* La5Nb2O12 (C2/m), +1.5% strain applied along the [100] axis: HSE06 DOS within ~0.4 eV of EF 0.075 states/eV per atom
* Ru4Rh2NiAl7 (C2/m), under 6 GPa: HSE06 DOS within ~0.4 eV of EF 0.193 states/eV per atom
* InSbS4 (P-1): BEEF-vdW DOS within ~0.4 eV of EF 0.290 states/eV per atom
* Na2FeH4 (Fmmm), 120° spin-spiral state: LDA DOS within ~0.4 eV of EF 0.611 states/eV per atom, maximum site-projected spin moment 0.001 μ_B, energy relative to the FM-initialized state 43.91 meV per Fe atom
* Ca2LuPt7P3 (I-4m2): PBEsol DOS within ~0.4 eV of EF 0.311 states/eV per atom, G_VRH 58.49 GPa, Young's modulus E in the Hill approximation 156.8 GPa, stiffness matrix element C11 236.8 GPa, stiffness matrix element C12 125.0 GPa, stiffness matrix element C13 124.9 GPa
* orthorhombic dinickel silicide, -1.5% (100) biaxial strain: mBEEF DOS within ~0.4 eV of EF 0.365 states/eV per atom
* GaB2As3 (P6_3mc), +1% (0001) biaxial strain: PBEsol DOS within ~0.4 eV of EF 0.100 states/eV per atom, energy relative to the unstrained structure 2.367 meV atom⁻¹, ⟨σ∥⟩ (tension positive) 2.350 GPa
* cadmium tin arsenide (Ama2): r2SCAN DOS within ~0.4 eV of EF 0.103 states/eV per atom, configurational energy (I-42d ordering taken as zero) 36.99 meV atom⁻¹
* BaCaMnCoO5 (I4/mmm), -1% strain applied along the [001] axis: r2SCAN DOS within ~0.4 eV of EF 0.211 states/eV per atom, electron spin polarization in an energy window around EF -65.86 %, maximum site-projected spin moment 3.329 μ_B, energy relative to the unstrained structure 2.887 meV atom⁻¹, uniaxial stress (tension positive) -3.634 GPa
* TcPdO4 (P2_1/c), -1.5% (001) biaxial strain: TASK DOS within ~0.4 eV of EF 0.463 states/eV per atom
* Sc6As4TeS (C2/m), -2% strain applied along the [001] axis: HSE06 DOS within ~0.4 eV of EF 0.278 states/eV per atom
* Pt5Al3 (Pbam): r2SCAN DOS within ~0.4 eV of EF 0.272 states/eV per atom, G_VRH 73.02 GPa, Young's modulus E in the Hill approximation 197.3 GPa, Poisson's ratio (Hill) 0.351, longitudinal sound velocity vl (polycrystalline) 4.591 km s⁻¹, transverse wave speed cT in a polycrystalline solid 2.199 km s⁻¹
* MnFe8Pd2Ni (Pmm2), +2.4% strain applied along the [001] axis: r2SCAN DOS within ~0.4 eV of EF 0.741 states/eV per atom, electron spin polarization in an energy window around EF -58.00 %, maximum site-projected spin moment 3.206 μ_B
* CoPt4Ge3 (I4/mmm): PBEsol+SOC DOS within ~0.4 eV of EF 0.686 states/eV per atom, maximum site-projected spin moment 1.441 μ_B, largest orbital moment magnitude on any atom 0.014 μ_B
* WNbRe2Te8 (Imm2): SG4 (remark: doubtful: the average over energy may be far from the value at the Fermi level itself, and can even change the other way) DOS within ~0.4 eV of EF 0.584 states/eV per atom
* Mn2Fe2PtNi3 (C2/m): HSE06 DOS within ~0.4 eV of EF 0.305 states/eV per atom, electron spin polarization in an energy window around EF -27.46 %, maximum site-projected spin moment 4.091 μ_B
* HfPt6Ge6 (P6/mmm): LDA (VWN) DOS within ~0.4 eV of EF 0.582 states/eV per atom
* Au2Cu (Cmmm): r2SCAN DOS within ~0.4 eV of EF 0.269 states/eV per atom, configurational energy (I4/mmm ordering taken as zero) 22.75 meV atom⁻¹
* La4Pd3Rh (Cm), ordered Cc structure: PBEsol DOS within ~0.4 eV of EF 0.695 states/eV per atom, configurational energy (Cm ordering taken as zero) -2.927 meV atom⁻¹
* V2FePt9 (P4/mmm): r2SCAN DOS within ~0.4 eV of EF 0.872 states/eV per atom, electron spin polarization in an energy window around EF 27.27 %, G_VRH 106.8 GPa, Young's modulus E in the Hill approximation 280.9 GPa, stiffness matrix element C11 359.6 GPa, stiffness matrix element C12 194.6 GPa
* Ni12MgSi3 (P4/mmm): r2SCAN DOS within ~0.4 eV of EF 0.603 states/eV per atom, electron spin polarization in an energy window around EF -35.98 %, maximum site-projected spin moment 0.461 μ_B
* Hf3ZrS5Te3 (P3m1), +0.8% biaxial strain in the (0001) plane: r2SCAN+rVV10 DOS within ~0.4 eV of EF 0.213 states/eV per atom
* Ta3Nb2MoC6 (P3m1): LDA DOS within ~0.4 eV of EF 0.396 states/eV per atom
* Ni12AlAs3 (P4/mmm): HSEsol DOS within ~0.4 eV of EF 0.399 states/eV per atom